- Ti3Al(20-21)/Cu2ZnSiTe4(103) Schottky contact: r²SCAN+rVV10 with HSE06 band edges (remark: this method failed a lab check: a barrier's change between two metals on one substrate) Ec − EF at the interface 0.44 eV, EF − Ev at the interface 0.43 eV
- MoNi3 on AlGaN2(000-1): r²SCAN with HSE06 band edges (remark: this method failed its lab check) Ec − EF at the interface 2.39 eV, EF − Ev at the interface 1.79 eV
- RhSi on top of InP(100): r²SCAN with HSE06 band edges (remark: this method failed a lab check: a barrier's change between two contacts on one III–V crystal; this method failed a lab check: a barrier's change between two nitrides or other such compounds on Si or Ge) Ec − EF at the interface 0.36 eV, EF − Ev at the interface 0.98 eV
- Re on top of InAlAs2(001): r²SCAN with HSE06 band edges (remark: this method failed a lab check: a barrier's change between two contacts on one III–V crystal; this method failed a lab check: a barrier's change between two nitrides or other such compounds on Si or Ge) Ec − EF at the interface 0.59 eV, EF − Ev at the interface 0.77 eV
- MgEr on top of H-terminated diamond(100): r²SCAN with HSE06 band edges (remark: this method failed its lab check; 4f levels left out) Ec − EF at the interface 4.59 eV, EF − Ev at the interface 0.71 eV
- IrSi on top of Si(110), with Se segregation: r²SCAN with HSE06 band edges (remark: this method failed its lab check) Ec − EF at the interface 0.56 eV, EF − Ev at the interface 0.56 eV
- TiSi2(111) [Fddd]/MgSb2O6(100) Schottky contact: r²SCAN+rVV10 with HSE06 band edges (remark: this method failed a lab check: a barrier's change between two metals on one substrate) Ec − EF at the interface -0.24 eV, EF − Ev at the interface 3.51 eV
- ScGe(010)/LaLuO3(100) Schottky contact: r²SCAN+rVV10 with HSE06 band edges (remark: this method failed a lab check: a barrier's change between two metals on one substrate) Ec − EF at the interface 2.46 eV, EF − Ev at the interface 4.09 eV
- RuO2 on Si(001): r²SCAN with HSE06 band edges (remark: this method failed its lab check) Ec − EF at the interface 0.57 eV, EF − Ev at the interface 0.55 eV
- 4H-SiC with an amorphous Nb0.7Ti0.3O2.35 overlayer: r²SCAN with hybrid band edges (remark: a learned potential made the glass; this method failed a lab check: barrier for electrons) conduction band offset (CBO, Nb0.7Ti0.3O2.35 relative to 4H-SiC) -0.207 eV
- Pm-3n V3Si(110) on F-43m ZnSe(110): r²SCAN+rVV10 with HSE06 band edges (remark: this method failed a lab check: a barrier's change between two metals on one substrate) Ec − EF at the interface 0.48 eV, EF − Ev at the interface 1.86 eV
- Ru5Si3(010)/Sr2NI(0001) Schottky contact: r²SCAN+rVV10 with HSE06 band edges (remark: this method failed a lab check: a barrier's change between two metals on one substrate) Ec − EF at the interface 1.09 eV, EF − Ev at the interface 1.71 eV
- ErAs on AlGaSb2(001): r²SCAN with HSE06 band edges (remark: this method failed a lab check: a barrier's change between two contacts on one III–V crystal; this method failed a lab check: a barrier's change between two nitrides or other such compounds on Si or Ge; 4f levels left out) Ec − EF at the interface 0.24 eV, EF − Ev at the interface 0.60 eV
- Au(110)–1L-WS2 interface: r²SCAN+rVV10 with HSE06 band edges (remark: this method failed a lab check: a barrier's change between two contacts, against spectra) Ec − EF at the interface 0.621 eV, EF − Ev at the interface 1.445 eV
- Fm-3m Pt(100) on I41/a BaWO4(001): r²SCAN+rVV10 with HSE06 band edges (remark: this method failed a lab check: a barrier's change between two metals on one substrate) Ec − EF at the interface 2.37 eV, EF − Ev at the interface 3.85 eV
- TiSe2–1L-MoSSe (S side down) interface: r²SCAN+rVV10 with HSE06 band edges (remark: this method failed a lab check: a barrier's change between two contacts, against spectra) Ec − EF at the interface 1.022 eV, EF − Ev at the interface 0.925 eV